DFT results

DFT (PBEsol) gives WPt3 (P63/mmc) a lowest ω_opt(Γ) (< 0 if imaginary) of 76.76 cm⁻¹.
rev-vdW-DF2 gives hexagonal WC (+2.4% uniaxial strain along [0001], other dimensions held) a lowest ω_opt(Γ) (< 0 if imaginary) of 528.8 cm⁻¹.
DFT (PBEsol) gives Zn4SSe3 (Cm) (-0.5% biaxial strain in the (001) plane) a lowest ω_opt(Γ) (< 0 if imaginary) of 54.28 cm⁻¹, a direction-averaged optical dielectric constant of 7.080 and a directionally averaged long-wavelength refractive index of 2.661.
DFT (PBEsol) predicts that ThOsH6 (R-3m) has a lowest ω_opt(Γ) (< 0 if imaginary) of 71.33 cm⁻¹, a direction-averaged optical dielectric constant of 9.741, a directionally averaged long-wavelength refractive index of 3.121 and a birefringence n∥ − n⊥ relative to the optic axis of 0.035.